Simulation summary

## Na1 Nb2 O4 [Pmm2]
r2SCAN results
cell volume per atom: 12.9 Å^3/atom

## Hf1 S4 Zn2(0001) surface [P-3m1], alternative slab cut
r2SCAN+rVV10 results
surface energy per unit area: 0.39 J/m²